First-principles data

YCu2Sb2S2O4 (I4/mmm), neutral Sb-on-Cu antisite defect (Sb_Cu), vs. pure elements, 44 atoms/cell by HSE06+D3(BJ) (remark: doubtful: it includes the strain energy of another functional's geometry) -> formation energy 0.5 eV
KYRuH6 (F-43m), neutral O interstitial, 36-atom cell by mBEEF -> calculated widest gap near the Fermi level 2.662 eV, calculated gap between filled and empty levels 2.662 eV
(110)-oriented MgMo4Ir5 surface (P4/mmm), 3.9 Å thick film by HSE03 -> calculated band gap 0.0 eV
UCuAs2 (P4/nmm) by GGA-PBEsol -> density of states within about 0.4 eV of the Fermi level 1.532 states/eV per atom, spin polarisation near the Fermi level 74.71 %, largest spin moment on one atom 1.870 μB
IrSbAs, (001)-cut slab, thickness ≈ 9 Å, indices referred to the ordered cell, Bi substituted for the outermost As by r²SCAN -> work function 4.5 eV
Sr2MgAg (Fm-3m), Pb atom occupying a Mg lattice site (Pb_Mg), 1/8 substitution by TM -> density of states within about 0.4 eV of the Fermi level 0.798 states/eV per atom
Cs3Au2I (P4/mmm) by AM05 (remark: doubtful: it includes the strain energy of another functional's geometry) -> formation energy -0.6 eV per atom
CsNbCl6 (R-3m), Ti substituting for Nb, 1 in 4 by mBEEF -> substitution energy 0.8 eV